DFT results

Formula	System	Method	Remark	Result
the gas-phase dissociative electron attachment e⁻ + AlCl2(NH3) → AlCl(NH3)⁻ (as loosely held pieces) + Cl	-	PBE0-D3(BJ)//ωB97X-D3(BJ)	not checked against measurements	0 K thermochemical threshold energy 3.80 eV
the aqueous cleavage of the Si-C bond of Si(OH)3-CH2OH (a cluster model of a low-k film, as made or after a plasma) by water	3 further explicit waters, in pure water, associative path	PBE0-D3(BJ)/SMD//B3LYP-D4	this method missed its lab check; in ωB97M-V/SMD it lies below a neighboring minimum, so is no barrier from that side	ΔG‡(TS1) relative to separated reactants (Si–O formation + 2 H transfers, 25 °C) 74.9 kJ mol⁻¹
aqueous cleavage of the Si-O bond of Si(CH=CH2)(OH)2-OSiH3 (a cluster model of a low-k film or a silane's monolayer) by H3PO4	3 further explicit waters, etchant at 1 mol/L, associative path	r2SCAN-D4/SMD//B3LYP-D4	this method missed its lab check; in ωB97M-V/SMD it lies below a neighboring minimum, so is no barrier from that side	ΔG‡ for Si-O bond cleavage via TS3 measured from the separated reactants at 25 °C 64.1 kJ mol⁻¹
amorphous silicon oxycarbide with 9% C and no H (modelled as Si42C10O64)	one He atom, at one cell's lowest site, centred 3.03 Å from the nearest atom of the undisturbed glass, closest contact He to O 3.03 Å	rev-vdW-DF2 on r2SCAN+rVV10 geometries	not checked against measurements; the glass is a bond-switching model	E(host + dissolved gas) − E(host) − E(free gas) -0.05 eV
non-crystalline In-Zn oxide of metal composition In:Zn = 2:1	Zn atom (bonded to 5 O; to 4 O without the defect; 2.86 Å from the defect) at interstitial H (charge -1; as a hydroxyl; nearest metals Zn at 2.6 Å, In at 2.7 Å, In at 2.8 Å, Zn at 2.9 Å and In at 3.1 Å)	DFT-r2SCAN	such values missed their lab check; a learned potential made the glass; it may ionize in a larger cell; metals trap two of the electrons, and in HSE06 such forms are almost never as stable as charge +1	⁶⁷Zn quadrupolar coupling constant C_Q 15.2 MHz; asymmetry parameter η of the electric field gradient tensor 0.37
non-crystalline Ga2O3	Ga atom (bonded to 4 O; 2.44 Å from the defect) at interstitial H (charge +1; as a hydroxyl; nearest metals Ga at 2.4 Å, Ga at 2.4 Å, Ga at 2.7 Å, Ga at 2.7 Å and Ga at 2.7 Å)	LAK on r2SCAN geometries	such values missed their lab check; a learned potential made the glass; the sign means little, as η is near 1	⁷¹Ga quadrupole coupling constant (C_Q) -9.5 MHz
the reaction SiF2I* → SiFI* + F* on Si-terminated MnP-type RhSi(011) (axes b < a < c)	-	harmonic transition-state theory on optB88-vdW//rev-vdW-DF2	the same calculation in rev-vdW-DF2 missed its lab check on barriers	log10(kf/s⁻¹) at 200 °C 9.5; log10(kf/s⁻¹) at 300 °C 10.0; log10(kf/s⁻¹) at 400 °C 10.4; base-10 logarithm of the per-site reverse rate constant in s⁻¹ at 300 °C and unit coverages 6.8
one Br atom on free-standing graphene with a six-atom hole (one ring) whose 6 rim atoms are replaced by N	at the transition state for passing through	r2SCAN+rVV10	the spin state depends on the k-mesh	total magnetic moment 2.01 μ_B
gas-phase dissociation Zn(NHtBu) → Zn + NHtBu	-	r2SCAN-D4//ωB97X-D3(BJ)	not checked against measurements	D_0 0.86 eV
surface-hydroxylated m-HfO2(-111) (2.3 OH_t and 2.3 OH_br per nm²)	surface Hf atom (bonded to 6 O, and to O of the adsorbate; 1.6 Å below the adsorbate-free surface's top heavy atom; one of 2 alike) beside the adsorbed product of the step O-H* + Ti(OiPr)4 → O-Ti(OiPr)3* + iPrOH, coverage 0.76 per nm²	r2SCAN+rVV10	the product may have lower forms	minimum bond distance r_min(Hf–O) 2.03 Å; longest Hf–O bond length 2.22 Å; hafnium–oxygen bond distance to the adsorbate 2.17 Å
gas-phase ZrF(NH2) fragmentation yielding ZrF and NH2	-	CCSD(T)//ωB97X-D3(BJ)	not checked against measurements; a ground state's spin is unsure	D_0 4.14 eV
gas-phase reaction Ru(tfac)3 → Ru(tfac)2 + tfac	tfac: trifluoroacetylacetonato	PBE0-D3(BJ)	not checked against measurements	bond dissociation enthalpy (BDE) at 298 K 315.8 kJ mol⁻¹; ΔrS(298 K, 1 bar) 228 J/(mol K)
gaseous WF4(OH)	name: tetrafluoro(hydroxo)tungsten	ωB97M-V//ωB97X-D3(BJ)	-	change in cation energy upon geometry optimization from the neutral structure -0.71 eV
reaction Rh(EtCp)(cod)(g) + 15/2 N2H4(g) → Rh(s) + 15 HCN(g) + 18 H2(g)	cod: 1,5-cyclooctadiene	RPBE//rev-vdW-DF2	this method missed its lab check, putting depositions too far uphill	ΔEel for the reaction 15.56 eV; ΔrG at 200 °C, pi = 1 bar for every gas -6.04 eV; ΔrG at 300 °C, pi = 1 bar for every gas -9.51 eV; ΔrG at 400 °C, pi = 1 bar for every gas -13.03 eV
solid Fe(C8H14NO)2 (C8H14NO has SMILES CC([O-])=CC(C)=NC(C)C)	molecular crystal, space group Iba2, 4 formula units per primitive cell	rev-vdW-DF2	this method missed its lab check on differences between like compounds; this functional's sublimation energies depend on the pseudopotentials	electronic energy change on sublimation (no vibrational terms) 138.5 kJ mol⁻¹; ΔH_sub(298 K) estimated as ΔE_static − 2RT 133.5 kJ mol⁻¹; intermolecular cohesive energy (molecules fixed in their crystal conformation) 141.8 kJ mol⁻¹; intramolecular energy change on going from the crystal conformation to the relaxed gas-phase conformation -3.3 kJ mol⁻¹
polar orthorhombic Hf0.5Zr0.5O2 (space group 29) with cation-site Gd at 6.25% and compensating O vacancies on 1.56% of the O sublattice	(001) film at +1% biaxial strain, one quasi-random Hf15Zr15Gd2O63 cell	r2SCAN+rVV10	-	CN_eff(Gd) 6.4; mean bond length at Gd sites 2.303 Å; CN_eff(Hf) 6.7; mean bond length at Hf sites 2.138 Å; CN_eff(Zr) 6.5; mean bond length at Zr sites 2.148 Å